Computed values

Task: estimate the HISS result for a missing oxygen atom with 2 added hydrogen atoms near the monolayer-WS2/amorphous-HfO2 interface (1.1 Å into the amorphous HfO2 from interface 1) (remark: one site in one model; one charge is only metastable; the passivant doesn't stay bonded at the defect; the defect moves or rebonds away from this site; the same calculation in HSE06 missed its lab check).
Answer: CTL (+4/+3) referenced to the VBM of single-layer WS2 3.20 eV